Relaxed structures from a DFT study of the reaction O-SiH2(NHtBu)* + HCOOH → O-SiH2(O2CH)* + tBuNH2 (co-reactant's ligand exchange; following O-H* + SiH2(NHtBu)2 → O-SiH2(NHtBu)* + tBuNH2; the grafted Si is bonded to one O of the surface) on α-cristobalite SiO2(101) with 4.9 single silanols per nm²

They can include metastable forms, forms that only their symmetry keeps from distorting, and reference structures, such as a clean host or a free molecule. Many lattices were held, and may come from another functional. Learned potentials proposed many of the starting structures, and made any amorphous part.

A slab (5 C, 29 H, 1 N, 66 O and 33 Si atoms), relaxed in r2SCAN+rVV10 with the first 40 atoms held:
134
Lattice="12.8567 0 0 -2.0524 12.6918 0 0 0 25" pbc="T T F"
H 7.08 2.814 6
H 3.353 5.987 6
H -0.375 9.16 6
H 8.755 12.333 6
H 1.73 0.184 6.474
H 10.859 3.357 6.474
H 7.132 6.53 6.474
H 3.405 9.703 6.474
O 5.86 1.102 7.332
O 2.133 4.275 7.332
O 11.262 7.448 7.332
O 7.535 10.621 7.332
Si 6.589 2.542 7.355
Si 2.862 5.715 7.355
Si -0.866 8.888 7.355
Si 8.264 12.061 7.355
Si 2.254 0.295 7.843
O 9.267 0.518 7.774
Si 11.383 3.467 7.843
O 5.539 3.691 7.774
Si 7.656 6.64 7.843
O 1.812 6.864 7.774
Si 3.929 9.813 7.843
O 10.941 10.037 7.774
O 0 2.816 7.898
O 9.129 5.989 7.898
O 5.402 9.162 7.898
O 1.675 12.335 7.898
Si 5.232 0.017 8.345
O 2.383 1.84 8.29
Si 1.505 3.19 8.345
O 11.512 5.013 8.29
Si 10.634 6.363 8.345
O 7.785 8.186 8.29
Si 6.907 9.536 8.345
O 4.058 11.358 8.29
O 7.806 2.577 8.414
O 4.078 5.75 8.414
O 0.351 8.923 8.414
O 9.481 12.096 8.414
Si 9.103 1.723 8.84
Si 5.376 4.892 8.841
O 10.41 2.672 8.868
O 6.681 5.846 8.865
Si 1.653 8.067 8.857
O 2.956 9.022 8.864
Si 10.776 11.238 8.856
O -0.773 12.188 8.867
O 5.281 0.645 9.824
O 1.564 3.786 9.848
O 10.674 6.955 9.848
O 6.921 10.179 9.829
O 8.87 1.151 10.33
O 5.15 4.285 10.312
O 1.483 7.514 10.366
O 10.535 10.688 10.357
Si 4.607 0.4 11.263
O 0.092 2.132 11.268
Si 0.926 3.522 11.304
O 9.229 5.315 11.328
Si 10.051 6.704 11.314
O 5.546 8.489 11.276
Si 6.301 9.916 11.295
O 1.753 11.687 11.251
O 3.609 1.623 11.575
O -0.08 4.748 11.629
O 9.052 7.929 11.647
O 5.269 11.1 11.678
Si 9.418 1.346 11.832
Si 5.693 4.481 11.818
Si 1.991 7.725 11.894
Si 11.07 10.851 11.879
O 10.866 0.657 11.989
O 7.147 3.792 11.973
O -0.316 10.209 11.99
O 3.46 7.096 12.111
O 5.853 6.044 12.183
O 9.551 2.887 12.286
O 2.066 9.281 12.313
O -1.673 12.402 12.333
O 5.773 0.397 12.385
Si 12.384 1.082 12.366
Si 8.65 4.237 12.39
O 11.221 6.683 12.434
Si 5.018 7.415 12.378
O 7.491 9.941 12.393
Si 1.198 10.643 12.369
O 2.039 3.465 12.479
O 8.391 0.572 12.822
Si 3.43 2.684 12.797
O 4.643 3.762 12.806
Si -0.272 5.876 12.771
O 0.959 6.917 12.847
Si 8.793 9.059 12.773
Si 5.051 12.275 12.763
O 10.061 10.058 12.871
O 12.458 1.706 13.863
O 8.72 4.899 13.865
O 5.222 7.994 13.878
O 1.332 11.275 13.852
H -0.317 2.661 13.979
H 1.156 12.214 14.001
O 3.38 1.914 14.211
O -0.397 5.08 14.191
H 6.135 8.116 14.175
O 8.433 8.348 14.197
O 4.917 11.651 14.248
H 8.751 7.444 14.323
H 8.394 4.296 14.58
H 4.268 1.836 14.669
H 9.153 0.444 14.775
H 0.092 5.437 14.935
H 5.874 3.747 15.087
O 5.835 1.727 15.23
C 6.445 2.814 15.252
H 9.266 12.392 15.381
O 7.695 2.944 15.451
N 8.728 0.491 15.708
H 8.246 1.465 15.676
H 10.819 2.151 15.692
Si 5.416 11.854 15.766
H 6.135 10.64 16.196
H 8.399 11.158 16.327
C 8.827 12.163 16.357
C 9.847 0.523 16.743
C 10.462 1.918 16.698
H 4.376 12.238 16.724
H 9.739 2.679 16.999
H 9.64 12.162 17.086
H 11.318 1.953 17.376
C 9.235 0.251 18.11
H 6.778 11.929 18.183
H 8.439 0.968 18.334
H 10.005 0.351 18.878

A slab (5 C, 29 H, 1 N, 66 O and 33 Si atoms), relaxed in r2SCAN+rVV10 with the first 40 atoms held:
134
Lattice="12.8567 0 0 -2.0524 12.6918 0 0 0 25" pbc="T T F"
H 7.08 2.814 6
H 3.353 5.987 6
H -0.375 9.16 6
H 8.755 12.333 6
H 1.73 0.184 6.474
H 10.859 3.357 6.474
H 7.132 6.53 6.474
H 3.405 9.703 6.474
O 5.86 1.102 7.332
O 2.133 4.275 7.332
O 11.262 7.448 7.332
O 7.535 10.621 7.332
Si 6.589 2.542 7.355
Si 2.862 5.715 7.355
Si -0.866 8.888 7.355
Si 8.264 12.061 7.355
Si 2.254 0.295 7.843
O 9.267 0.518 7.774
Si 11.383 3.467 7.843
O 5.539 3.691 7.774
Si 7.656 6.64 7.843
O 1.812 6.864 7.774
Si 3.929 9.813 7.843
O 10.941 10.037 7.774
O 0 2.816 7.898
O 9.129 5.989 7.898
O 5.402 9.162 7.898
O 1.675 12.335 7.898
Si 5.232 0.017 8.345
O 2.383 1.84 8.29
Si 1.505 3.19 8.345
O 11.512 5.013 8.29
Si 10.634 6.363 8.345
O 7.785 8.186 8.29
Si 6.907 9.536 8.345
O 4.058 11.358 8.29
O 7.806 2.577 8.414
O 4.078 5.75 8.414
O 0.351 8.923 8.414
O 9.481 12.096 8.414
Si 9.102 1.723 8.843
Si 5.375 4.892 8.845
O 10.41 2.671 8.868
O 6.682 5.844 8.866
Si 1.651 8.065 8.851
O 2.955 9.02 8.867
Si 10.779 11.239 8.858
O -0.772 12.192 8.866
O 5.26 0.654 9.827
O 1.559 3.816 9.83
O 10.676 6.962 9.845
O 6.936 10.164 9.833
O 8.871 1.152 10.334
O 5.15 4.296 10.325
O 1.454 7.491 10.348
O 10.579 10.692 10.367
O 0.125 2.136 11.25
O 1.799 11.642 11.234
Si 4.625 0.373 11.281
Si 0.93 3.544 11.284
O 9.244 5.319 11.326
Si 10.058 6.714 11.312
O 5.57 8.471 11.293
Si 6.317 9.903 11.3
O -0.104 4.74 11.624
O 9.057 7.935 11.649
O 3.599 1.559 11.66
O 5.283 11.09 11.658
Si 9.421 1.338 11.838
Si 5.703 4.477 11.833
Si 1.997 7.677 11.863
Si 11.089 10.867 11.897
O 10.884 0.675 11.979
O 7.161 3.795 11.966
O 3.464 7.033 12.027
O -0.293 10.238 12.069
O 5.859 6.035 12.223
O 9.554 2.883 12.289
O 2.101 9.236 12.271
O -1.661 12.42 12.343
O 5.799 0.368 12.392
Si 12.4 1.102 12.353
O 2.082 3.538 12.413
Si 8.664 4.239 12.384
O 11.233 6.706 12.429
Si 5 7.398 12.372
O 7.501 9.935 12.405
Si 1.249 10.605 12.357
O 8.415 0.546 12.831
Si 3.423 2.706 12.798
O 4.675 3.729 12.827
Si -0.278 5.87 12.765
O 0.971 6.893 12.84
Si 8.809 9.06 12.785
Si 5.079 12.239 12.779
O 10.071 10.071 12.871
O 12.503 1.745 13.841
O 1.378 11.29 13.83
O 8.737 4.906 13.858
O 5.071 7.987 13.877
H -0.423 2.703 13.953
O -0.411 5.047 14.167
H 5.918 8.299 14.218
O 8.497 8.352 14.216
H 2.256 11.298 14.229
O 4.935 11.56 14.234
O 3.316 2.07 14.28
H 8.709 7.412 14.295
H 3.008 1.161 14.355
H 8.518 4.275 14.583
H 9.516 0.157 14.836
H 6.134 2.95 14.911
H -0.126 5.475 14.976
C 6.962 2.293 15.223
O 6.654 1.059 15.294
H 9.414 11.645 15.307
O 8.086 2.784 15.464
Si 5.433 12.028 15.746
N 9.125 0.272 15.777
H 8.912 1.296 15.818
H 11.573 1.374 15.937
H 8.289 10.538 16.124
H 6.098 10.721 16.076
C 8.932 11.409 16.263
C 8.156 12.61 16.787
C 11.118 1.136 16.9
H 4.537 12.137 16.918
H 9.721 11.146 16.97
H 10.561 2.007 17.257
H 11.921 0.928 17.611
H 6.86 11.433 18.083
C 7.493 12.321 18.128
H 8.942 0.48 18.458
H 8.266 12.148 18.879

A slab (5 C, 29 H, 1 N, 66 O and 33 Si atoms), relaxed in r2SCAN+rVV10 with the first 40 atoms held:
134
Lattice="12.8567 0 0 -2.0524 12.6918 0 0 0 25" pbc="T T F"
H 7.08 2.814 6
H 3.353 5.987 6
H -0.375 9.16 6
H 8.755 12.333 6
H 1.73 0.184 6.474
H 10.859 3.357 6.474
H 7.132 6.53 6.474
H 3.405 9.703 6.474
O 5.86 1.102 7.332
O 2.133 4.275 7.332
O 11.262 7.448 7.332
O 7.535 10.621 7.332
Si 6.589 2.542 7.355
Si 2.862 5.715 7.355
Si -0.866 8.888 7.355
Si 8.264 12.061 7.355
Si 2.254 0.295 7.843
O 9.267 0.518 7.774
Si 11.383 3.467 7.843
O 5.539 3.691 7.774
Si 7.656 6.64 7.843
O 1.812 6.864 7.774
Si 3.929 9.813 7.843
O 10.941 10.037 7.774
O 0 2.816 7.898
O 9.129 5.989 7.898
O 5.402 9.162 7.898
O 1.675 12.335 7.898
Si 5.232 0.017 8.345
O 2.383 1.84 8.29
Si 1.505 3.19 8.345
O 11.512 5.013 8.29
Si 10.634 6.363 8.345
O 7.785 8.186 8.29
Si 6.907 9.536 8.345
O 4.058 11.358 8.29
O 7.806 2.577 8.414
O 4.078 5.75 8.414
O 0.351 8.923 8.414
O 9.481 12.096 8.414
Si 9.106 1.722 8.839
Si 5.379 4.893 8.842
Si 10.777 11.237 8.85
O 10.408 2.677 8.867
O 6.681 5.848 8.865
Si 1.653 8.066 8.859
O 2.955 9.022 8.864
O -0.774 12.19 8.867
O 5.283 0.645 9.824
O 10.654 6.979 9.835
O 6.916 10.186 9.827
O 1.534 3.793 9.851
O 8.911 1.127 10.326
O 5.178 4.289 10.32
O 10.539 10.656 10.338
O 1.483 7.512 10.367
Si 4.601 0.408 11.261
O 0.057 2.159 11.272
Si 0.889 3.553 11.314
O 9.216 5.363 11.347
Si 10.032 6.757 11.303
O 5.542 8.514 11.289
Si 6.294 9.942 11.294
O 1.746 11.697 11.253
O 3.606 1.637 11.561
O 9.028 7.98 11.633
O -0.088 4.788 11.669
O 5.264 11.132 11.669
Si 9.43 1.356 11.834
Si 5.697 4.502 11.834
Si 11.09 10.845 11.848
Si 1.988 7.722 11.898
O 7.153 3.828 12.039
O -0.305 10.19 11.981
O 10.868 0.667 12.082
O 3.462 7.098 12.106
O 9.566 2.91 12.227
O 5.853 6.067 12.191
O -1.626 12.412 12.228
O 2.08 9.283 12.302
O 5.758 0.412 12.393
Si 12.408 1.073 12.361
Si 8.675 4.257 12.396
O 11.213 6.77 12.402
Si 5.012 7.435 12.386
O 7.483 9.99 12.393
Si 1.205 10.637 12.365
O 2.015 3.459 12.479
O 8.373 0.615 12.816
Si 3.419 2.701 12.778
O 4.63 3.777 12.802
Si -0.309 5.935 12.801
Si 8.788 9.111 12.764
Si 5.046 12.301 12.76
O 0.962 6.925 12.856
O 10.065 10.099 12.858
O 1.328 11.268 13.85
O 12.495 1.666 13.872
O 8.843 4.858 13.895
O 5.213 8.012 13.887
H 1.19 12.214 13.988
O 3.341 1.925 14.192
H 0.472 2.051 14.166
H 6.124 8.136 14.185
O 8.426 8.416 14.195
O 4.927 11.677 14.247
O -0.506 5.295 14.277
H 8.838 7.566 14.388
H 11.467 4.955 14.458
H 8.431 4.272 14.585
H 4.221 1.861 14.672
H 9.159 0.474 14.759
H 5.842 3.801 15.088
O 5.786 1.78 15.229
C 6.406 2.861 15.241
O 7.661 2.979 15.419
H 9.266 12.42 15.439
H 8.224 1.503 15.63
H 10.83 2.191 15.603
N 8.724 0.54 15.687
Si 5.427 11.889 15.762
H 6.153 10.685 16.205
H 8.391 11.245 16.45
C 8.816 12.251 16.422
C 10.447 2.021 16.613
C 9.831 0.631 16.731
H 4.381 12.279 16.712
H 9.719 2.797 16.855
H 9.618 12.299 17.161
H 11.29 2.101 17.304
C 9.196 0.434 18.101
H 6.738 12.116 18.221
H 8.395 1.16 18.27
H 9.952 0.576 18.876

A slab (5 C, 29 H, 1 N, 66 O and 33 Si atoms), relaxed in r2SCAN+rVV10 with the first 40 atoms held:
134
Lattice="12.8567 0 0 -2.0524 12.6918 0 0 0 25" pbc="T T F"
H 7.08 2.814 6
H 3.353 5.987 6
H -0.375 9.16 6
H 8.755 12.333 6
H 1.73 0.184 6.474
H 10.859 3.357 6.474
H 7.132 6.53 6.474
H 3.405 9.703 6.474
O 5.86 1.102 7.332
O 2.133 4.275 7.332
O 11.262 7.448 7.332
O 7.535 10.621 7.332
Si 6.589 2.542 7.355
Si 2.862 5.715 7.355
Si -0.866 8.888 7.355
Si 8.264 12.061 7.355
Si 2.254 0.295 7.843
O 9.267 0.518 7.774
Si 11.383 3.467 7.843
O 5.539 3.691 7.774
Si 7.656 6.64 7.843
O 1.812 6.864 7.774
Si 3.929 9.813 7.843
O 10.941 10.037 7.774
O 0 2.816 7.898
O 9.129 5.989 7.898
O 5.402 9.162 7.898
O 1.675 12.335 7.898
Si 5.232 0.017 8.345
O 2.383 1.84 8.29
Si 1.505 3.19 8.345
O 11.512 5.013 8.29
Si 10.634 6.363 8.345
O 7.785 8.186 8.29
Si 6.907 9.536 8.345
O 4.058 11.358 8.29
O 7.806 2.577 8.414
O 4.078 5.75 8.414
O 0.351 8.923 8.414
O 9.481 12.096 8.414
Si 5.374 4.892 8.842
Si 1.652 8.066 8.848
Si 9.107 1.722 8.852
O 10.409 2.676 8.867
O 6.681 5.843 8.868
O 2.956 9.021 8.865
Si 10.778 11.236 8.855
O -0.774 12.19 8.866
O 5.247 0.646 9.834
O 1.527 3.834 9.822
O 10.697 6.995 9.828
O 6.944 10.165 9.831
O 5.133 4.297 10.323
O 1.472 7.473 10.337
O 10.549 10.666 10.349
O 8.928 1.175 10.369
O 0.126 2.135 11.245
O 9.223 5.361 11.24
Si 4.605 0.396 11.296
Si 0.888 3.567 11.274
Si 10.052 6.754 11.281
O 5.506 8.537 11.297
Si 6.318 9.938 11.296
O 1.746 11.688 11.267
O -0.149 4.752 11.635
O 9.037 7.964 11.604
O 5.347 11.182 11.633
O 3.622 1.624 11.662
Si 5.681 4.504 11.826
Si 9.43 1.405 11.889
Si 1.968 7.689 11.862
Si 11.088 10.84 11.869
O 7.149 3.844 11.968
O -0.3 10.199 12.004
O 10.886 0.768 12.138
O 3.441 7.057 12.091
O 5.843 6.07 12.187
O 2.099 9.251 12.239
O 9.538 2.962 12.313
Si 8.653 4.317 12.327
O -1.653 12.403 12.27
O 5.791 0.388 12.397
Si 12.45 1.102 12.382
O 2.063 3.601 12.381
O 11.195 6.731 12.42
Si 4.984 7.428 12.36
O 7.488 9.937 12.41
Si 1.222 10.613 12.373
Si 3.384 2.766 12.788
O 4.674 3.757 12.848
Si -0.322 5.887 12.786
O 0.925 6.916 12.817
Si 8.802 9.064 12.768
Si 5.08 12.282 12.784
O 8.351 0.683 12.879
O 10.07 10.063 12.861
O -0.199 1.789 13.846
O 8.756 5.077 13.769
O 1.367 11.231 13.848
O 5.145 8.003 13.878
H 0.699 1.758 14.207
O 3.047 2.153 14.247
O -0.459 5.21 14.249
H 6.049 8.163 14.187
O 8.46 8.313 14.172
O 4.983 11.591 14.219
H -0.546 4.251 14.281
H 8.8 7.414 14.269
H 7.876 1.815 14.358
H 2.053 10.8 14.444
H 8.573 4.505 14.524
H 3.782 1.712 14.707
H 3.444 9.173 14.751
O 7.627 2.606 14.892
O 5.659 1.538 15.133
H 0.761 8.838 15.184
C 6.355 2.51 15.285
H 1.952 7.539 15.377
N 3.197 9.924 15.399
Si 4.62 10.889 15.641
H 6.032 3.44 15.775
C 1.421 8.341 15.9
H 5.814 10.095 16.019
C 2.4 9.335 16.519
H 0.97 10.965 16.519
H 0.801 7.879 16.674
H 4.352 11.909 16.674
H 3.905 7.845 16.995
C 1.632 10.451 17.222
C 3.315 8.61 17.509
H 2.309 11.188 17.661
H 4.006 9.309 17.993
H 1.022 10.033 18.027
H 2.73 8.123 18.294

A slab (5 C, 29 H, 1 N, 66 O and 33 Si atoms), relaxed in r2SCAN+rVV10 with the first 40 atoms held:
134
Lattice="12.8567 0 0 -2.0524 12.6918 0 0 0 25" pbc="T T F"
H 7.08 2.814 6
H 3.353 5.987 6
H -0.375 9.16 6
H 8.755 12.333 6
H 1.73 0.184 6.474
H 10.859 3.357 6.474
H 7.132 6.53 6.474
H 3.405 9.703 6.474
O 5.86 1.102 7.332
O 2.133 4.275 7.332
O 11.262 7.448 7.332
O 7.535 10.621 7.332
Si 6.589 2.542 7.355
Si 2.862 5.715 7.355
Si -0.866 8.888 7.355
Si 8.264 12.061 7.355
Si 2.254 0.295 7.843
O 9.267 0.518 7.774
Si 11.383 3.467 7.843
O 5.539 3.691 7.774
Si 7.656 6.64 7.843
O 1.812 6.864 7.774
Si 3.929 9.813 7.843
O 10.941 10.037 7.774
O 0 2.816 7.898
O 9.129 5.989 7.898
O 5.402 9.162 7.898
O 1.675 12.335 7.898
Si 5.232 0.017 8.345
O 2.383 1.84 8.29
Si 1.505 3.19 8.345
O 11.512 5.013 8.29
Si 10.634 6.363 8.345
O 7.785 8.186 8.29
Si 6.907 9.536 8.345
O 4.058 11.358 8.29
O 7.806 2.577 8.414
O 4.078 5.75 8.414
O 0.351 8.923 8.414
O 9.481 12.096 8.414
Si 9.11 1.722 8.847
O 10.408 2.681 8.865
Si 5.379 4.891 8.853
O 6.68 5.849 8.864
Si 1.651 8.065 8.857
O 2.954 9.022 8.865
Si 10.778 11.237 8.851
O -0.774 12.19 8.867
O 5.227 0.639 9.838
O 1.524 3.855 9.81
O 10.658 7.017 9.82
O 6.92 10.169 9.828
O 8.955 1.146 10.349
O 5.203 4.293 10.344
O 10.547 10.657 10.34
O 1.464 7.497 10.359
O 0.08 2.191 11.229
Si 0.848 3.619 11.249
O 9.144 5.409 11.234
Si 4.566 0.439 11.296
Si 9.966 6.806 11.255
O 5.42 8.583 11.298
Si 6.241 9.975 11.275
O 1.72 11.722 11.336
O 3.58 1.675 11.625
O -0.187 4.818 11.57
O 8.969 8.032 11.577
O 5.265 11.232 11.563
Si 9.433 1.417 11.872
Si 5.663 4.55 11.878
Si 1.921 7.718 11.901
Si 11.049 10.871 11.866
O -0.355 10.21 12.061
O 10.887 0.802 12.192
O 9.543 2.991 12.206
O 7.132 3.939 12.171
O 5.785 6.128 12.181
O 3.388 7.1 12.163
O -1.659 12.441 12.212
O 2.027 9.282 12.279
O 5.741 0.45 12.415
Si 12.456 1.142 12.376
O 2.009 3.667 12.369
Si 8.677 4.345 12.367
O 11.115 6.795 12.396
Si 4.935 7.486 12.401
O 7.404 10 12.401
Si 1.162 10.642 12.418
Si -0.414 5.931 12.728
Si 8.724 9.133 12.744
Si 5.051 12.335 12.721
O 8.345 0.686 12.826
Si 3.324 2.807 12.765
O 4.607 3.797 12.845
O 0.855 6.924 12.832
O 9.99 10.135 12.847
O -0.104 1.805 13.836
O 8.938 4.988 13.846
O 5.167 8.06 13.899
O 1.182 11.244 13.915
H 0.83 1.793 14.111
H 9.869 4.994 14.124
O -0.776 5.185 14.136
O 2.922 2.144 14.184
H 6.087 8.161 14.18
O 8.379 8.388 14.152
O 4.912 11.607 14.155
H -0.356 4.332 14.302
H 8.759 7.513 14.299
H 1.934 11.72 14.287
H 3.55 1.528 14.631
H 10.115 1.844 15.051
H 7.731 1.198 15.254
H 7.038 10.973 15.438
H 10.548 0.191 15.513
O 4.717 0.659 15.495
Si 5.707 11.606 15.576
C 10.293 1.18 15.903
N 7.884 0.606 16.071
H 11.165 1.563 16.44
H 8.492 3.191 16.43
H 4.893 10.887 16.574
C 4.698 0.962 16.688
C 9.071 1.136 16.818
H 6.633 0.841 16.876
H 3.759 1.218 17.203
C 8.73 2.55 17.285
O 5.735 1.028 17.456
H 7.528 11.902 17.704
H 9.586 2.989 17.804
C 9.313 0.225 18.018
H 7.876 2.55 17.967
H 10.141 0.609 18.617
H 8.425 0.173 18.655

A slab (5 C, 29 H, 1 N, 66 O and 33 Si atoms), relaxed in r2SCAN+rVV10 with the first 40 atoms held:
134
Lattice="12.8567 0 0 -2.0524 12.6918 0 0 0 25" pbc="T T F"
H 7.08 2.814 6
H 3.353 5.987 6
H -0.375 9.16 6
H 8.755 12.333 6
H 1.73 0.184 6.474
H 10.859 3.357 6.474
H 7.132 6.53 6.474
H 3.405 9.703 6.474
O 5.86 1.102 7.332
O 2.133 4.275 7.332
O 11.262 7.448 7.332
O 7.535 10.621 7.332
Si 6.589 2.542 7.355
Si 2.862 5.715 7.355
Si -0.866 8.888 7.355
Si 8.264 12.061 7.355
Si 2.254 0.294 7.843
O 9.266 0.518 7.774
Si 11.383 3.467 7.843
O 5.539 3.691 7.774
Si 7.656 6.64 7.843
O 1.812 6.864 7.774
Si 3.929 9.813 7.843
O 10.942 10.037 7.774
O 0 2.816 7.898
O 9.129 5.989 7.898
O 5.402 9.162 7.898
O 1.675 12.335 7.898
Si 5.232 0.017 8.345
O 2.383 1.84 8.29
Si 1.505 3.19 8.345
O 11.512 5.013 8.29
Si 10.634 6.363 8.345
O 7.785 8.186 8.29
Si 6.907 9.536 8.345
O 4.058 11.358 8.29
O 7.806 2.577 8.414
O 4.078 5.75 8.414
O 0.351 8.923 8.414
O 9.48 12.096 8.414
Si 9.106 1.719 8.845
Si 5.38 4.892 8.85
Si 10.779 11.242 8.832
O 10.408 2.674 8.865
O 6.68 5.851 8.866
Si 1.65 8.065 8.851
O 2.954 9.021 8.868
O -0.772 12.192 8.868
O 5.253 0.613 9.849
O 1.56 3.823 9.829
O 10.649 7.007 9.829
O 6.93 10.157 9.841
O 8.911 1.117 10.327
O 5.201 4.3 10.34
O 1.452 7.482 10.346
O 10.549 10.631 10.301
Si 4.645 0.397 11.328
O 0.112 2.189 11.27
Si 0.926 3.584 11.29
O 9.26 5.356 11.301
Si 10.039 6.773 11.306
O 5.488 8.513 11.283
Si 6.303 9.912 11.307
O 1.799 11.681 11.381
O -0.086 4.794 11.624
O 3.646 1.617 11.668
O 9.041 7.98 11.696
O 5.311 11.133 11.681
Si 9.484 1.339 11.824
Si -1.735 10.861 11.787
Si 5.744 4.504 11.854
Si 1.979 7.659 11.865
O -0.292 10.158 11.936
O 10.943 0.668 11.985
O 7.208 3.858 12.048
O 3.445 7.009 12.045
O -1.536 12.425 12.131
O 9.631 2.905 12.171
O 5.872 6.075 12.215
Si 12.474 1.064 12.322
O 2.118 9.221 12.267
O 5.835 0.425 12.431
O 2.089 3.589 12.415
Si 8.744 4.246 12.368
O 11.232 6.787 12.398
Si 4.975 7.408 12.351
O 7.452 9.878 12.443
Si 1.209 10.554 12.381
O 8.453 0.604 12.827
Si 3.427 2.764 12.796
O 4.702 3.76 12.838
Si -0.324 5.91 12.772
Si 8.842 9.137 12.816
O 10.063 10.198 12.802
Si 5.135 12.299 12.789
O 0.958 6.894 12.856
O -0.213 1.637 13.833
O 8.859 4.796 13.885
O 5.061 8.008 13.869
O 1.217 11.073 13.925
H 9.742 4.996 14.222
O -0.664 5.206 14.198
H 5.943 8.111 14.246
O 3.155 2.122 14.261
O 8.701 8.556 14.319
O 4.988 11.652 14.257
H 0.363 1.111 14.405
H -0.244 4.36 14.389
H 1.955 10.649 14.512
H 3.841 1.562 14.635
H -0.186 11.47 14.738
H 3.664 9.396 14.782
H 9.465 8.724 14.895
O -1.019 11.879 15.128
H 2.097 7.596 15.249
H 0.774 8.769 15.405
N 3.174 10.047 15.404
O 11.133 9.768 15.526
C 10.959 10.964 15.518
Si 4.137 11.481 15.629
H 10.023 11.447 15.841
H 3.23 12.64 15.827
C 1.585 8.271 15.941
C 2.569 9.276 16.534
H 4.188 7.841 16.642
H 1.139 7.664 16.733
H 5.085 11.41 16.765
H 1.08 10.818 16.895
C 3.659 8.531 17.306
C 1.842 10.259 17.447
H 4.387 9.222 17.738
H 2.536 10.975 17.904
H 3.219 7.947 18.119
H 1.346 9.72 18.257

A slab (1 C, 18 H, 66 O and 33 Si atoms), relaxed in r2SCAN+rVV10 with the first 40 atoms held:
118
Lattice="12.8567 0 0 -2.0524 12.6918 0 0 0 25" pbc="T T F"
H 7.08 2.814 6
H 3.353 5.987 6
H -0.375 9.16 6
H 8.755 12.333 6
H 1.73 0.184 6.474
H 10.859 3.357 6.474
H 7.132 6.53 6.474
H 3.405 9.703 6.474
O 5.86 1.102 7.332
O 2.133 4.275 7.332
O 11.262 7.448 7.332
O 7.535 10.621 7.332
Si 6.589 2.542 7.355
Si 2.862 5.715 7.355
Si -0.866 8.888 7.355
Si 8.264 12.061 7.355
Si 2.254 0.295 7.843
O 9.267 0.518 7.774
Si 11.383 3.467 7.843
O 5.539 3.691 7.774
Si 7.656 6.64 7.843
O 1.812 6.864 7.774
Si 3.929 9.813 7.843
O 10.941 10.037 7.774
O 0 2.816 7.898
O 9.129 5.989 7.898
O 5.402 9.162 7.898
O 1.675 12.335 7.898
Si 5.232 0.017 8.345
O 2.383 1.84 8.29
Si 1.505 3.19 8.345
O 11.512 5.013 8.29
Si 10.634 6.363 8.345
O 7.785 8.186 8.29
Si 6.907 9.536 8.345
O 4.058 11.358 8.29
O 7.806 2.577 8.414
O 4.078 5.75 8.414
O 0.351 8.923 8.414
O 9.481 12.096 8.414
Si 9.108 1.722 8.848
O 10.409 2.678 8.864
Si 5.378 4.89 8.853
O 6.679 5.849 8.865
Si 1.651 8.065 8.857
O 2.955 9.02 8.866
Si 10.777 11.238 8.851
O -0.773 12.19 8.867
O 5.265 0.646 9.829
O 1.535 3.835 9.823
O 10.664 7.013 9.819
O 6.901 10.162 9.834
O 8.935 1.152 10.349
O 5.189 4.295 10.345
O 10.54 10.671 10.344
O 1.459 7.503 10.361
O 0.095 2.157 11.231
O 9.154 5.377 11.207
Si 9.971 6.776 11.25
Si 4.586 0.409 11.269
Si 0.865 3.583 11.263
O 5.444 8.552 11.323
Si 6.251 9.955 11.295
O 1.73 11.697 11.251
O 3.571 1.628 11.576
O -0.164 4.784 11.593
O 8.968 7.995 11.577
O 5.262 11.19 11.629
Si 9.419 1.406 11.873
Si 5.656 4.52 11.881
Si 1.913 7.708 11.906
Si 11.051 10.861 11.869
O -0.337 10.224 12.03
O 7.132 3.92 12.145
O 10.876 0.777 12.15
O 9.543 2.977 12.222
O 5.763 6.092 12.225
O 3.38 7.086 12.161
O 2.027 9.27 12.302
O -1.668 12.424 12.263
O 5.741 0.441 12.405
Si 12.433 1.124 12.377
O 2.02 3.605 12.398
Si 8.674 4.332 12.356
O 11.12 6.763 12.388
Si 4.926 7.461 12.412
O 7.43 9.978 12.402
Si 1.186 10.648 12.367
Si 3.341 2.732 12.74
Si -0.409 5.905 12.74
Si 8.741 9.096 12.747
O 8.343 0.669 12.828
O 4.607 3.736 12.837
O 0.852 6.911 12.836
O 10.018 10.085 12.845
Si 5.049 12.332 12.752
O -0.181 1.816 13.835
O 8.912 5.021 13.816
O 1.349 11.39 13.802
O 5.125 8.039 13.918
O 3.007 1.971 14.143
H 9.825 4.987 14.141
H 3.315 1.058 14.227
H 0.731 1.778 14.161
O -0.764 5.17 14.152
H 6.038 8.202 14.198
O 8.396 8.349 14.151
O 4.889 11.634 14.195
H -0.405 4.285 14.29
H 8.719 7.447 14.268
H 1.727 10.841 14.517
O 2.535 9.599 15.492
Si 4.721 11.593 15.795
C 3.558 9.217 16.007
H 3.505 12.307 16.224
H 3.713 8.185 16.342
O 4.618 9.98 16.264
H 5.935 12.068 16.473
